DFT results

| Compound | Space group | Case | Method | Remark | Mean atomic volume [Å³/atom] |
|---|---|---|---|---|---|
| Ba3La | #139 | - | MACE-MPA-0 (machine-learned potential) | - | 53.3 |
| BaZn3Si | I4mm | - | DFT-PBEsol | doubtful: two programs disagree under PBEsol | 20.3 |
| Fr2LuAgBr6 | Fm-3m | +1.5% uniaxial strain along [110] | PET-MAD-S 1.6 (machine-learned potential) | - | 35.4 |
| CdHgZn2Se4 | #111 | - | DFT-r2SCAN | - | 25.8 |
| CsRbZnS | F-43m | - | WC | - | 30.7 |
| Al3PAs2 | #119 | - | PET-OMat-S+D3(BJ) (machine-learned potential) | - | 21.9 |
| Pt3TeS3Se2 | #156 | - | optB88-vdW | - | 21.1 |
| Ca4AuCu | #97 | -2% (001) biaxial strain | DFT-PBEsol | - | 27.2 |